formula	symmetry	functional	remark	top optical phonon [cm⁻¹]
MgHg2SSe2	Cmc21	r2SCAN	without LO-TO splitting	354
trigonal PtNa$_2$F$_6$	P$\bar{3}$m1	PBEsol	without LO-TO splitting	599